Computed values

Crystal	Symmetry	Case	Functional	Remark	Result
tetragonal Mg4IrCu	P4/mmm	neutral interstitial carbon atom (C_{i}), 24-atom cell	AM05	-	D(E) averaged from about 0.4 eV below to about 0.4 eV above E_F 0.314 states/eV per atom
tetragonal Ba2AuInO4	P4/mmm	neutral gold-site vacancy (VAu), 32-atom cell	r2SCAN+rVV10	doubtful: the moment doesn't fit the electron count, so bands are partly filled on this k-mesh	M_tot per cell 0.778 Bohr magnetons; max. atomic spin moment m_s 0.161 Bohr magnetons
ReTe2	Pa-3	(001) surface, 6.5 Å film	PBEsol	-	vacuum work function 4.01 eV
orthorhombic Ti3VC3(001) surface	Cmcm	6.5 Å film	HSE06	-	vacuum work function 3.97 eV
tetragonal YNb2Al4	I4/mmm	-	r²SCAN	-	D(E) averaged from about 0.4 eV below to about 0.4 eV above E_F 0.552 states/eV per atom
TiAl2	Pmmn	(010) surface, 7.5 Å film	SG4	-	D(E) averaged from about 0.2 eV below to about 0.2 eV above E_F 0.792 states/eV per atom
trigonal CaAg2Se2(11-20) surface	P-3m1	4.3 Å film	mBEEF	-	ionization potential (IP) 5.12 eV
trigonal Cs3Cl2Br(10-10) surface	P-3m1	8.6 Å film	r²SCAN	-	electron affinity 1.20 eV
cubic TiTaCr4	F-43m	neutral titanium-site vacancy (VTi), 24-atom cell	HSE06	-	D(E) averaged from about 0.4 eV below to about 0.4 eV above E_F 0.494 states/eV per atom
InAt3	C2/m	sheet, 1 layer	HSE06+D3	doubtful	effective mass of electrons 1.02 mₑ
triclinic CaGe2O5	-	sodium dopant on a germanium site (NaGe) (site 1 of 3), 1 in 8	GW (G0W0 from r2SCAN)	-	calculated largest energy gap near the Fermi level 2.865 eV; calculated energy separation between the highest filled and lowest empty states 2.865 eV
triclinic Sc4Mo4B3C3	P-1	-	OFR2	-	calculated VBM–CBM gap 0.00 eV
CdZn2S2Te	P3m1	neutral Te vacancy, 24-atom cell	r²SCAN	-	mean outward relaxation of the nearest neighbours around the defect -0.299 angstrom; maximum host-atom displacement 0.560 angstrom
rhombohedral CsNa2YBr6	R3	neutral antisite bromine on the sodium sublattice (BrNa) (site 2 of 2), 30-atom cell	mTASK	doubtful	calculated largest energy gap near the Fermi level 2.962 eV
rhombohedral Ba11CaSi24	R-3m	-	LDA	-	D(E) averaged from about 0.4 eV below to about 0.4 eV above E_F 0.542 states/eV per atom
cubic Zn5Pb3Si4	P-43m	-	rSCAN	doubtful: it includes the strain energy of another functional's geometry	E_form 0.38 eV atom⁻¹